Computed values

r2SCAN+rVV10 run on Mo/o-Hf0.5Zr0.5O2/Mo stack in short circuit ((001)-oriented Pca2_1 film, (110)-oriented metal), 8 cation planes thick, ordered alloy, bcc Mo strained to fit the film, abrupt single-domain model, polarization counted from cubic fluorite, with Mg in place of all the outermost cations and 1 O removed for each outermost cation at its top interface, polarized away from the top interface, at the interface that the polarization points away from (remark: not checked against measurements; the film became distorted at an interface; the film reconstructed here) finished: distance from the film's outermost cations to the electrode's first plane = 2.81 Å, buckling of the electrode's first plane = 0.24 Å, Bader charge of the nearer half of the electrode = 0.84 e/nm²
r2SCAN on HSE06 geometries run on magnesium monoxide in Fm-3m, cubic, F–Ti defect pair (F_O–Ti_Mg), charge 0, spin 3/2, about Cs symmetry, nucleus: F with 3 Mg at 2.00 to 2.04 Å and 1 Ti at 2.28 Å, part of the defect, 2.28 Å from the atom with the most spin (remark: in a test radical the isotropic part was over 25% off the all-electron value) finished: isotropic ¹⁹F hyperfine coupling a = 228 MHz, axial ¹⁹F hyperfine coupling b (A∥ = a + 2b) = -12.6 MHz
transition-state theory on r2SCAN+rVV10 run on clean Si(001)-2×1 apart from a top layer of Ge, reaction CH2CH(CH3)2* → H* + CH2C(CH3)2(g) (β-hydride elimination; the group's β H atom goes to a surface Ge atom that is two bonds from its site) at the two atoms of one dimer (Ge-CH2CH(CH3)2 and Ge-H), 2.36 nm² cell (remark: not checked against measurements; a state with two lone dangling bonds may have a lower, spin-polarized form; the products lie above the transition state) finished: log10 of the rate constant of crossing the barrier in s⁻¹ (400 °C) = 4.3, log10 of the rate constant of crossing the barrier in s⁻¹ (600 °C) = 6.4, log10 of the rate constant of crossing the barrier in s⁻¹ (800 °C) = 7.8, log10 of the rate constant of crossing the barrier in s⁻¹ (1000 °C) = 8.7
HISS run on intact Si-O bond near the HfO2/Si interface on the (001) face, 0.4 Å into the Si from interface 1, the upper (001) face of Si against HfO2, total charge 0, reaction: among the atoms of Si-O + HF, a step that breaks Si-O, Hf-O, O-Hf, O-H, Hf-F, Hf-O, O-Hf, Hf-O and Hf-F and forms Si-F, O-H, O-Hf, O-Hf, Hf-O, Hf-O and O-Hf (remark: one path at one site in one model; may include a change elsewhere in the stack; not checked against measurements) finished: reaction energy (final less initial state) = 2.50 eV
r2SCAN on HSE06 geometries run on hafnon (hafnium(IV) silicate), Mn-on-Hf substitution (Mn_Hf), charge -1, spin 2, about C2v symmetry, nucleus: Hf with 8 O at 2.01 to 2.28 Å, 3.64 Å from the atom with the most spin, mean of 2 alike (remark: hardly checked against measurements for such a metal; the isotropic part lacks core polarization) finished: isotropic ¹⁷⁷Hf hyperfine coupling a = 0.56 MHz, axial ¹⁷⁷Hf hyperfine coupling b (A∥ = a + 2b) = 0.12 MHz
RPBE//rev-vdW-DF2 run on CH3CH(CH3)OH* → CH3CH(CH2)OH* + H* on Mo(110) already carrying 10.7 × 10¹⁴ O adatoms/cm², 1.12 nm² cell (remark: the layer has a lower arrangement that the search missed; the barrier may be too high, as the path starts above the reactants' lowest state; any barrier to entering the layer is left out) finished: energy of the transition state relative to the gas-phase reactant = 1.61 eV
r2SCAN+rVV10 run on clean (001) surface of InAs in the β2(2×4) structure, reaction GaCl3(g) → GaCl2* + Cl* (dissociative adsorption; GaCl2 goes to the As atom and Cl to the In atom) at a threefold atom at the trench's edge and the dimer atom that it bears (bare In and bare As), 2.96 nm² cell finished: length of the new Ga-As bond in the product = 2.50 Å, length of the new Cl-In bond in the product = 2.39 Å
hybrid DFT (HSE06) run on interstitial Cu near the interface of amorphous HfO2 on amorphous InGaZn4O7, 1.7 Å into the amorphous InGaZn4O7 from interface 2, bonded to 4 O at charge +3, bonded to 3 O + 2 Zn at charge +1 (remark: one site in one model; includes a wider rearrangement of the stack; the defect moves or rebonds away from this site; its depth differs with its charge) finished: effective correlation energy U (charge +2) = 1.87 eV
r2SCAN on HSE06 geometries run on zincblende gallium monoarsenide in F-43m, cubic, Na-on-Ga substitution (Na_Ga), charge -1, spin 1/2, about C3v symmetry, nucleus: Ga with 4 As at 2.45 to 2.46 Å, 4.2 Å from the atom with the most spin, mean of 3 alike (remark: the isotropic part lacks core polarization; in a test radical the isotropic part was over 25% off the all-electron value) finished: isotropic ⁶⁹Ga hyperfine coupling a = -6.25 MHz, axial ⁶⁹Ga hyperfine coupling b (A∥ = a + 2b) = -0.47 MHz
rev-vdW-DF2 run on a-SiO2 (4.1 OH/nm²), band of the antisymmetric Si-C stretch of CH3 bonded to Si (mixed with the skeletal bend at Si bonded to two C, Cl and O; one mode per cell) at the reacting site after the step O-H* + SiMe3Cl → O-SiMe2Cl* + CH4, 1.5 nm² cell (remark: such values missed their lab check in r2SCAN+rVV10; one small patch, and a learned potential made the glass; the product may have lower forms) finished: harmonic wavenumber = 795 cm-1
LAK on r2SCAN geometries run on In-Zn-O in the amorphous phase (In:Zn at. ratio 1:2), O atom (of a hydroxyl; neighbours Zn at 1.93 Å (which has 4 O), In at 2.27 Å (7 O), Zn at 2.36 Å (5 O); H at 0.986 Å; 0.99 Å from the defect) at interstitial H (charge -1; as a hydroxyl; nearest metals Zn at 2.2 Å, Zn at 2.4 Å, Zn at 2.5 Å, In at 2.7 Å and In at 2.7 Å) (remark: such values missed their lab check; a learned potential made the glass; metals trap two of the electrons, and in HSE06 such forms are almost never as stable as charge +1; includes a lasting rearrangement of the glass) finished: quadrupole coupling C_Q of ¹⁷O = -4.91 MHz, field-gradient asymmetry η = 0.52
ωB97X-D3(BJ) run on saddle point for the gas-phase ReF6 + AlH3 → ReHF5 + AlH2F ligand-exchange reaction, doublet path, step 2 of 2 finished: magnitude of the imaginary frequency = 131 cm-1, total Hirshfeld charge on the first reactant's atoms = -0.24 e, net spin population on the first reactant's atoms = 1.01
r2SCAN+rVV10 run on a-InGaZnO4 (6.9 OH/nm²), band of the bend of OH bonded to two Zn (the lower in wavenumber of 2 such; one mode per cell) at the reacting site before the step O-H* + O-AlCl2* → (O)2AlCl* + HCl (earlier: AlCl3 monomer binds at O-H and loses Cl as HCl), 1.2 nm² cell (remark: such values missed their lab check in r2SCAN+rVV10; one small patch, and a learned potential made the glass; other bonds also changed, which the equation doesn't show) finished: harmonic wavenumber = 719 cm-1, harmonic wavenumber with D in place of H = 529 cm-1
optB88-vdW//rev-vdW-DF2 run on P/RuAl(110) adlayer system with atomic P on the mixed Al/Ru termination, 1.01 nm² cell (remark: not checked against measurements) finished: mean formation energy per adsorbate (1.0 per nm², against PH3(g) and H2(g)) = -1.94 eV, mean formation energy per adsorbate (3.9 per nm², against PH3(g) and H2(g)) = -1.97 eV, mean formation energy per adsorbate (5.9 per nm², against PH3(g) and H2(g)) = -1.65 eV, mean formation energy per adsorbate (7.9 per nm², against PH3(g) and H2(g)) = -1.47 eV, mean formation energy per adsorbate (9.9 per nm², against PH3(g) and H2(g)) = -1.34 eV, mean formation energy per adsorbate (11.8 per nm², against PH3(g) and H2(g)) = -1.19 eV
hybrid DFT (HSE06) run on inverse spinel dizinc stannate in P4122, tetragonal, W-on-Sn substitution (W_Sn) finished: distance from the W atom to its nearest neighbour, O (charge +2) = 1.82 Å, displacement of the W atom from the lattice site (charge +2) = 0.10 Å, distance from the W atom to its nearest neighbour, O (charge +1) = 1.84 Å, displacement of the W atom from the lattice site (charge +1) = 0.06 Å
r2SCAN+rVV10//rev-vdW-DF2 run on SiI3CH3 on the Si-terminated (110) surface of Mo5Si3 (remark: the same calculation in rev-vdW-DF2 missed its lab check on binding energies) finished: harmonic free energy of adsorption at 10 Pa (200 °C) = 0.48 eV, harmonic free energy of adsorption at 10 Pa (300 °C) = 0.75 eV, harmonic free energy of adsorption at 10 Pa (400 °C) = 1.02 eV